Calculated properties

tetragonal AlB4P4Sb (I-4); r2SCAN (remark: without LO-TO splitting); highest optical phonon frequency at Γ 725 cm-1
triclinic Ti2S4Br3Cl (P1); r2SCAN+D3(BJ) (remark: without LO-TO splitting); highest optical phonon frequency at Γ 595 cm-1
hexagonal silver(III) fluoride (P6_322); MACE-MPA-0 (machine-learned potential) (remark: without LO-TO splitting); highest optical phonon frequency at Γ 438 cm-1
trigonal Pt2SiGe3 (P3m1); PBEsol (remark: without LO-TO splitting); highest optical phonon frequency at Γ 402 cm-1